Computed values

With r2SCAN+rVV10, we obtain for non-crystalline Hf–Si–O–N (28 at.% Hf, 9.8 at.% Si, 35.5 at.% O and 26.7 at.% N) (remark: a learned potential made the glass) an electronic dielectric constant of 5.05 and a static dielectric constant of 18.6.
With r2SCAN+rVV10, we obtain for non-crystalline Al–Si–Sr–O (18 at.% Al, 11.2 at.% Si, 10.8 at.% Sr and 60.1 at.% O) (remark: a learned potential made the glass) an electronic dielectric constant of 2.62 and a static dielectric constant of 8.10.